Q: What does r2SCAN+rVV10 give for Na2BaSnTe4 in I-42m (element: Sn)?
A: The range of the isomer shifts of ¹¹⁹Sn's sites is 0.00 mm/s and the quadrupole splitting of ¹¹⁹Sn is 0.13 mm/s.